First-principles data

| crystal | space group | method | result |
|---|---|---|---|
| Y6IrSb2 (yttrium iridium antimonide) | P-62m, hexagonal | r²SCAN+rVV10 | product of resistivity and electron mean free path along the least favourable axis 66.4 ×10⁻¹⁶ Ω m²; spin polarisation of the current 44 % |
| RbZnBP2O8 | P-1 | DFT (r2SCAN) | C45 -2.0 GPa; C46 3.2 GPa; C56 -16.2 GPa |